{"compound": "Cu2BaS2", "space_group": "P2_1/c, No. 14", "method": "a photovoltaic cell's simulation (drift-diffusion, with HSE06's gap and AMSET on r²SCAN's bands)", "η_PV (405 nm laser illumination) [%]": 49.4, "fill factor under 405 nm laser illumination [%]": 88, "zero-bias spectral responsivity (SR) at a laser wavelength of 405 nm [mA/W]": 325, "open-circuit photovoltage under laser excitation at 405 nm [V]": 1.73}